Task: estimate the HSE06 hybrid DFT result for wurtzite-type AlN with lithium substituted on 4.17% and vanadium on 4.17% of the cation sites (stress-free, one quasi-random Al44Li2V2N48 cell).
Answer: stiffened longitudinal acoustic velocity along c 10.57 km s⁻¹

Q: What does DFT (PBEsol) give for wurtzite AlN alloyed with Sc at 41.7% of the cation sites ((0001) film at -1% biaxial strain, one quasi-random Al28Sc20N48 cell) (remark: not checked against measurements)?
A: The stiffened longitudinal acoustic velocity along c is 8.11 km s⁻¹.

Task: estimate the r2SCAN+rVV10 result for wurtzite-type GaN with magnesium substituted on 8.33% and silicon on 8.33% of the cation sites (stress-free, one quasi-random Ga40Mg4Si4N48 cell) (remark: not checked against measurements).
Answer: stiffened longitudinal acoustic velocity along c 8.28 km s⁻¹

Q: What does r2SCAN meta-GGA give for wurtzite-type AlN with calcium substituted on 16.7% and titanium on 16.7% of the cation sites ((0001) film at +2% biaxial strain, one quasi-random Al32Ca8Ti8N48 cell) (remark: not checked against measurements)?
A: The stiffened longitudinal acoustic velocity along c is 8.52 km s⁻¹.

Task: estimate the DFT (PBEsol) result for wurtzite-structure ZnO ((0001) film at +2% biaxial strain) (remark: not checked against measurements).
Answer: stiffened longitudinal acoustic velocity along c 5.99 km s⁻¹

Task: estimate the HSE06 hybrid DFT result for wurtzite Al0.83Sc0.17N alloyed with La at 8.33% of the cation sites (stress-free, one quasi-random Al36Sc8La4N48 cell).
Answer: stiffened longitudinal acoustic velocity along c 8.75 km s⁻¹

Task: estimate the DFT-LDA result for wurtzite AlN co-doped with Hf on 2.08% of cation sites and C on 2.08% of anion sites (stress-free, one quasi-random Al47HfCN47 cell).
Answer: stiffened longitudinal acoustic velocity along c 10.52 km s⁻¹

Q: What does DFT-LDA give for wurtzite-type AlN with calcium substituted on 8.33% and vanadium on 4.17% of the cation sites (stress-free, one quasi-random Al42Ca4V2N48 cell)?
A: The stiffened longitudinal acoustic velocity along c is 9.85 km s⁻¹.

Task: estimate the DFT (PBEsol) result for wurtzite-type GaN with strontium substituted on 4.17% and tin on 4.17% of the cation sites (stress-free, one quasi-random Ga44Sr2Sn2N48 cell) (remark: not checked against measurements).
Answer: stiffened longitudinal acoustic velocity along c 7.49 km s⁻¹

Task: estimate the r2SCAN meta-GGA result for wurtzite-type AlN with calcium substituted on 16.7% and zirconium on 16.7% of the cation sites ((0001) film at +1% biaxial strain, one quasi-random Al32Ca8Zr8N48 cell) (remark: not checked against measurements).
Answer: stiffened longitudinal acoustic velocity along c 7.99 km s⁻¹

Q: What does r2SCAN+rVV10 give for wurtzite Al0.67Sc0.33N alloyed with Lu at 4.17% of the cation sites (stress-free, one quasi-random Al30Sc16Lu2N48 cell)?
A: The stiffened longitudinal acoustic velocity along c is 8.20 km s⁻¹.

Q: What does DFT-LDA give for wurtzite AlN alloyed with B at 4.17% of the cation sites ((0001) film at -3% biaxial strain, one quasi-random Al46B2N48 cell) (remark: not checked against measurements)?
A: The stiffened longitudinal acoustic velocity along c is 11.77 km s⁻¹.

Task: estimate the DFT (PBEsol) result for wurtzite-type ZnO with lithium substituted on 25% and indium on 25% of the cation sites (stress-free, one quasi-random Zn24Li12In12O48 cell) (remark: not checked against measurements; the gap is narrow, which makes responses unsure).
Answer: stiffened longitudinal acoustic velocity along c 4.85 km s⁻¹

Task: estimate the r2SCAN meta-GGA result for wurtzite GaN alloyed with Y at 16.7% of the cation sites ((0001) film at -1% biaxial strain, one quasi-random Ga40Y8N48 cell) (remark: not checked against measurements).
Answer: stiffened longitudinal acoustic velocity along c 7.22 km s⁻¹

Q: What does DFT-LDA give for wurtzite AlN with B on 8.33% of the cation sites and Lu on 8.33% of the cation sites (stress-free, one quasi-random Al40B4Lu4N48 cell)?
A: The stiffened longitudinal acoustic velocity along c is 9.28 km s⁻¹.

Q: What does r2SCAN+rVV10 give for wurtzite-type AlN with zinc substituted on 25% and germanium on 25% of the cation sites (stress-free, one quasi-random Al24Zn12Ge12N48 cell)?
A: The stiffened longitudinal acoustic velocity along c is 9.08 km s⁻¹.

Q: What does DFT (PBEsol) give for wurtzite AlN alloyed with Sc at 16.7% of the cation sites ((0001) film at 0% biaxial strain, one quasi-random Al40Sc8N48 cell) (remark: not checked against measurements)?
A: The stiffened longitudinal acoustic velocity along c is 9.53 km s⁻¹.

Task: estimate the r2SCAN+rVV10 result for wurtzite AlN alloyed with Sc at 33.3% of the cation sites ((0001) film at +2% biaxial strain, one quasi-random Al32Sc16N48 cell) (remark: not checked against measurements).
Answer: stiffened longitudinal acoustic velocity along c 8.53 km s⁻¹

Q: What does r2SCAN meta-GGA give for wurtzite GaN with Sc on 4.17% of the cation sites (stress-free, one quasi-random Ga46Sc2N48 cell) (remark: not checked against measurements)?
A: The stiffened longitudinal acoustic velocity along c is 8.00 km s⁻¹.

Q: What does r2SCAN meta-GGA give for wurtzite-phase Al0.75Sc0.25N in which phosphorus occupies 8.33% of the anion positions (stress-free, one quasi-random Al36Sc12P4N44 cell)?
A: The stiffened longitudinal acoustic velocity along c is 9.31 km s⁻¹.

Q: What does DFT (PBEsol) give for wurtzite GaN co-doped with Mg on 8.33% of cation sites and O on 8.33% of anion sites (stress-free, one quasi-random Ga44Mg4N44O4 cell) (remark: not checked against measurements)?
A: The stiffened longitudinal acoustic velocity along c is 7.81 km s⁻¹.

Q: What does r2SCAN meta-GGA give for wurtzite-type GaN with zinc substituted on 12.5% and tin on 12.5% of the cation sites (stress-free, one quasi-random Ga36Zn6Sn6N48 cell) (remark: not checked against measurements)?
A: The stiffened longitudinal acoustic velocity along c is 7.53 km s⁻¹.

Task: estimate the r2SCAN+rVV10 result for wurtzite Al0.75Sc0.25N alloyed with Y at 16.7% of the cation sites ((0001) film at +3% biaxial strain, one quasi-random Al28Sc12Y8N48 cell) (remark: not checked against measurements).
Answer: stiffened longitudinal acoustic velocity along c 7.87 km s⁻¹

Q: What does r2SCAN+rVV10 give for wurtzite GaN alloyed with Sc at 33.3% of the cation sites ((0001) film at +2% biaxial strain, one quasi-random Ga32Sc16N48 cell) (remark: not checked against measurements)?
A: The stiffened longitudinal acoustic velocity along c is 6.85 km s⁻¹.